First-principles data

Li4Co3OF8 [Cm], +2% biaxial strain in the (100) plane | WC | largest spin moment on one atom: 2.678 μB
CdSSeSn [Pm] | rev-vdW-DF2 | volume: 24.3 Å³/atom